Computed values

compound & space group & functional & magnetic moment [μ_B/atom] \\
\hline
Na$_3$VO$_4$ (trisodium orthovanadate) & P2$_1$/m & r²SCAN & 0.0 \\
FeF4 & C2/c & r2SCAN+U & 0.0 \\
Ti$_5$VSb$_2$ & P$\bar{4}$m2 & GGA-PBEsol & 0.0 \\
Zr$_3$Se$_2$S$_4$ & P3m1 & r2SCAN+rVV10 & 0.0 \\